DFT results

1. AgAuCdSiS4 (I-4): AM05 electron effective mass 0.14 electron masses
2. PtSeO4 (Cmcm), external pressure of 7.5 GPa: hybrid DFT (HSE06) electron effective mass 0.50 electron masses
3. C12H4Cl4S4 (P21/c): DFT (LDA) (remark: doubtful) electron effective mass 8.92 electron masses
4. Nb3TeI7 (P3m1): DFT (LDA) electron effective mass 0.79 electron masses